Calculated properties

| Compound | Space group | System | Method | Remark | σ_abs at the first O K-edge XAS peak (BSE) [Mb] |
|---|---|---|---|---|---|
| Bi₂WO₆ | Aea2 | - | the Bethe-Salpeter equation for an X-ray absorption spectrum (on r2SCAN's bands) | at one of O's 3 sites | 2.17 |
| Y₂ZrO₅ | Pnma | - | the Bethe-Salpeter equation for an X-ray absorption spectrum (on r2SCAN's bands) | at one of O's 4 sites | 1.40 |
| zircon-type HoPO₄ | - | - | the Bethe-Salpeter equation for an X-ray absorption spectrum (on r2SCAN's bands) | - | 2.62 |
| Na₅Tm₄Si₄O₁₆F | I-4 | - | the Bethe-Salpeter equation for an X-ray absorption spectrum (on r2SCAN's bands) | at one of O's 4 sites | 1.80 |
| CdP4O11 | P-1 | - | the Bethe-Salpeter equation for an X-ray absorption spectrum (on r2SCAN's bands) | at one of O's 22 sites | 3.98 |
| La₂Bi₄O₉ | C2 | - | the Bethe-Salpeter equation for an X-ray absorption spectrum (on r2SCAN's bands) | at one of O's 5 sites | 1.71 |
| huntite-type YAl₃(BO₃)₄ | - | - | the Bethe-Salpeter equation for an X-ray absorption spectrum (on r2SCAN's bands) | at one of O's 3 sites | 1.33 |
| Ga₄SnO₈ | C2/m | element: O, site: O3 | the Bethe-Salpeter equation for an X-ray absorption spectrum (on r2SCAN's bands) | at one of O's 4 sites | 2.34 |
| As₂S₃O₁₂ | P2₁/c | - | the Bethe-Salpeter equation for an X-ray absorption spectrum (on r2SCAN's bands) | - | 1.93 |
| Nd(C₄H₁₀O₄)Cl₃·6H₂O | P-1 | - | the Bethe-Salpeter equation for an X-ray absorption spectrum (on r2SCAN's bands) | at one of O's 10 sites | 0.61 |
| LuCuO₃ | Pnma | - | the Bethe-Salpeter equation for an X-ray absorption spectrum (on r2SCAN's bands) | at one of O's 2 sites | 1.47 |
| Pr₃O₄Br | Cmcm | - | the Bethe-Salpeter equation for an X-ray absorption spectrum (on r2SCAN's bands) | at one of O's 3 sites | 2.51 |
| NaAgO | I4/mmm | - | the Bethe-Salpeter equation for an X-ray absorption spectrum (on r2SCAN's bands) | - | 2.20 |
| Aurivillius-phase SrBi2Ta2O9 | Cmc21 | element: O, site: O3 | the Bethe-Salpeter equation for an X-ray absorption spectrum (on r2SCAN's bands) | at one of O's 5 sites | 2.08 |
| AgBiOS | P4/nmm | - | the Bethe-Salpeter equation for an X-ray absorption spectrum (on r2SCAN's bands) | - | 2.56 |